First-principles data

crystal & space group & method & elastic constant C$_{44}$ [GPa] & Poisson's ratio ν$_{H}$ in the Hill approximation & polycrystalline longitudinal sound velocity [km/s] & transverse acoustic velocity v$_{T}$ in polycrystalline form [km/s] & elastic Debye temperature θ$_{D}$ [K] \\
\hline
ordered In$_{1.5}$Al$_{0.5}$O$_{3}$ & R$\bar{3}$, #148 & PBEsol & 70.41 & 0.314 & 6.396 & 3.334 & 486.9 \\
YGa3 & Pm-3m & PBEsol & 44.80 & 0.259 & 4.499 & 2.566 & 320.5 \\